crystal & system & functional & remark & result \\
\hline
chd adsorbed on Ru(0001) precovered with 5.9 Cl per nm² & 1.02 nm² cell, chd: 1,3-cyclohexadiene & RPBE//rev-vdW-DF2 & the same calculation in rev-vdW-DF2 missed its lab check on clean surfaces & adsorption energy (negative if bound) 1.00 eV; change in adsorption energy from the clean surface (positive if weaker) 1.72 eV \\
SiMe3(OMe) adsorbed on bare monoclinic ZrO2(-111) & coverage 0.75 per nm², intact & ωB97M-V//r2SCAN+rVV10 & not checked against measurements; at best metastable, as a reacted form is lower in r2SCAN+rVV10 & adsorption energy (negative if bound) -1.41 eV \\
cyclo-CH₂CH₂CH₂CH₂CH₂CH₂CH₂CH₂ adsorbed on Ir(100) & - & r2SCAN+rVV10//rev-vdW-DF2 & the same calculation in rev-vdW-DF2 missed its lab check & adsorption energy (negative if bound) -1.10 eV; formation energy (against CH4(g) and H2(g)) 5.09 eV \\
H₂O* on Cl-precovered Mo(321), 7.2 Cl nm⁻² & 1.11 nm² cell & RPBE//rev-vdW-DF2 & the same calculation in rev-vdW-DF2 missed its lab check on clean surfaces & adsorption energy (negative if bound) -0.08 eV; change in adsorption energy from the clean surface (positive if weaker) 0.39 eV \\
Cl₂/hydroxylated wz-ZnO(0001) with a bridging OH coverage of 5.6 nm⁻² & coverage 0.92 per nm², intact & r2SCAN+rVV10 & not checked against measurements; partly dissociated, with a bond stretched by over 18%; the slab has an unscreened polarization field; at best metastable, as a reacted form is lower in r2SCAN+rVV10; a bond of the surface opens & adsorption energy (negative if bound) -1.21 eV \\
NH₃ adsorbed on PF₃-precovered Rh(111) with 3.0 PF₃ per nm² & 1.01 nm² cell & r2SCAN+rVV10//rev-vdW-DF2 & the same calculation in rev-vdW-DF2 missed its lab check on clean surfaces; the slab's lower magnetic state isn't used & adsorption energy (negative if bound) -1.39 eV; change in adsorption energy from the clean surface (positive if weaker) -0.13 eV \\
MoOCl₄ on the Si-precovered (16.9 atoms nm⁻²), Si-terminated tetragonal MoSi₂(112) surface & 1.24 nm² cell & r2SCAN+rVV10//rev-vdW-DF2 & the same calculation in rev-vdW-DF2 missed its lab check on clean surfaces; the surface itself rearranges; the layer rearranges into a lower form than its reference; the layer has a lower arrangement that the search missed & adsorption energy (negative if bound) -3.41 eV \\
Al(CH3CH(CH2)CH3)2(EtCp) adsorbed on Al-terminated NiAl(100) & - & rev-vdW-DF2 & this method missed its lab check; a bond is so stretched that an adsorbate may be little more than its pieces; an adsorbate's ring lies on the surface, and has nearly left its metal; some starts fell apart, so it may be short-lived & adsorption energy (negative if bound) -2.91 eV; formation energy (against Al(s), CH4(g) and H2(g)) 9.14 eV \\